trigonal ordered Hg0.25Mg0.75Se0.75Te0.25 [#156], +2.4% (11-20) biaxial strain by PBEsol (remark: without LO-TO splitting) => highest phonon wavenumber at q = 0 (without LO–TO splitting) 281 cm-1
orthorhombic Cu2Si [#71] by PBEsol => formation energy -0.1 eV per atom
rhombohedral Rb3K3TeS2Se3 [#146] by PBEsol => hole effective mass mh* harmonically averaged over directions 1.936 m_e, shear modulus (VRH average) 7.00 GPa, aggregate Young's modulus Y (VRH) 18.35 GPa, ω_max(Γ) of the simulation cell 357.4 cm-1, formation energy referenced to the P3m1 phases of RbKTeSe and RbKSSe 6.710 meV/atom, Poisson's ratio (Hill) 0.311
orthorhombic MgLaCuZn [#44] by LDA => DOS near EF (about ±0.4 eV) 0.558 states/eV per atom
orthorhombic NbP [#62], keeping the WP lattice by HSE06 => DOS near EF (about ±0.2 eV) 0.233 states/eV per atom
CsLuScF7 [Amm2] by PBEsol (remark: doubtful) => hole effective mass mh* harmonically averaged over directions 4.474 m_e
monoclinic PbCu2SiSe2Te2 [#5] by HSE06 => computed lowest direct bandgap 1.469 eV
Y2La4Pd3Pt3 [I4/mmm] by HSEsol => DOS near EF (about ±0.4 eV) 0.597 states/eV per atom
rhombohedral Sc2GeSe [#166] by vdW-DF3-opt1 => computed VBM–CBM gap 0.0 eV
rhombohedral YCuSe2 [#166] by PBEsol => cell volume per atom 28 Å³/atom
trigonal ordered Mg0.5Hg0.5Te [#156] by rev-vdW-DF2 => cell volume per atom 36 Å³/atom
tetragonal Fe3CoPt2 [#123] by LDA => DOS near EF (about ±0.2 eV) 1.025 states/eV per atom, electron spin polarization in an energy window around EF -50.81 %, largest local spin magnetic moment μ_spin 2.768 Bohr magnetons
tetragonal La4Ag2O [#139] by MACE-MPA-0 (machine-learned potential) => C44 14.29 GPa, Poisson's ratio (Hill) 0.351, vL (polycrystal) 3.375 km/s, S-wave velocity of the polycrystalline material 1.615 km/s, Debye characteristic temperature from elastic data 178.9 K
CsBi2F7 [Cmmm] by r²SCAN => hole effective mass mh* harmonically averaged over directions 0.820 m_e
monoclinic SrZnCdGeSi [#5] by PET-OMAD-S (machine-learned potential) (remark: doubtful: the cell and its end members may not have kept one structure) => formation energy referenced to the I4mm phases of SrZn2GeSi and SrCd2GeSi 24.38 meV/atom
tetragonal Ga5NAs4 [#82] by PBEsol => C13 61.21 GPa, C33 128.0 GPa, C44 63.34 GPa, Poisson's ratio (Hill) 0.253, empirical Vickers hardness estimate 7.413 GPa, vL (polycrystal) 5.169 km/s
orthorhombic Sr2AgAuAsPO8 [#38] by r²SCAN => electron effective mass m* 0.41 m_e
wurtzite AlSb [P63mc] by AFQMC => E_coh 3.490 eV per atom; vs experiment: AlSb (zincblende, F-43m): cohesive energy 694 kJ/mol (298 K, atomization enthalpy from thermochemical data)
cubic Ca3SbCl3 [#221] by r²SCAN => ρ 2.747 g/cc, average nearest-neighbor distance 2.975 Å, a-axis length 5.949 Å, average distance between Cl and its 4 nearest neighbours 2.975 Å
ZrSnS3Se [P3m1] by rVV10 => formation energy -1.0 eV per atom
rhombohedral Mg2Cd5STe6 [#160] by PET-OMat-S (machine-learned potential) => formation energy -0.6 eV per atom
monoclinic Sn3O4 [#14], [001] axis strained uniaxially by +2% by r²SCAN+rVV10 => computed lowest direct bandgap 2.386 eV
orthorhombic Au4CuSn3 [#25] by r²SCAN => lowest zone-centre optic mode frequency (negative when imaginary) 26.78 cm-1
orthorhombic MgZn2Te3 [#31] by r²SCAN (remark: without LO-TO splitting) => highest phonon wavenumber at q = 0 (without LO–TO splitting) 275 cm-1
CGe7 [Pmm2] by r²SCAN => formation energy 0.3 eV per atom
CaTl2Cl4 [C2/m] by r²SCAN => lowest zone-centre optic mode frequency (negative when imaginary) 24.69 cm-1, mean electronic dielectric constant ε∞ 3.436, isotropically averaged refractive index n(λ → ∞) 1.854
monoclinic TlCu3S2 [#12] by r²SCAN0 => cell volume per atom 18 Å³/atom
cubic Mg3ZrAu4 [#229] by optB88-vdW => computed VBM–CBM gap 0.0 eV
monoclinic Na2Ga2OSe3 [#5] by HISS => bulk modulus 39 GPa
orthorhombic Cu2SiS2Se [#44] by PBEsol => lowest zone-centre optic mode frequency (negative when imaginary) 70.46 cm-1, isotropic average of the lattice thermal conductivity tensor at 300 K 6.262 W/(m K), average lattice thermal conductivity of the isotopically pure crystal at 300 K 6.331 W/(m K)
FrBe2BO3F2 [R32], -1% biaxial strain in the (0001) plane by r²SCAN => cell volume per atom 14 Å³/atom
tetragonal K2BrClF2 [#107] by r²SCAN0 => cell volume per atom 23 Å³/atom